Compound	Space group	Case	Functional	Remark	Average change in carbon 1s binding energy from its perfect-crystal value for 4 atoms 3.0 Å from the defect center (initial-state approximation) [eV]	C 1s EB(defective) − EB(pristine) in the initial-state picture for an atom 3.1 Å from the defect centre [eV]	C 1s BE(defective) − BE(pristine), initial state only, 6-atom mean for the lower-valued of 2 kinds of site at 3.2 Å from the defect centre [eV]	Initial-state chemical shift of the carbon 1s binding energy, referenced to the perfect lattice, for the atom with the higher value of 2 distinct kinds lying 3.2 Å from the centre of the defect [eV]
4H-SiC	P6₃mc, no. 186	nearest-neighbor F_C–Fᵢ pair, polytype 4H, defect charge +2, C position with 4-fold Si coordination at 1.89 Å	r2SCAN meta-GGA	such values missed their lab check	1.22	0.72	0.72	0.76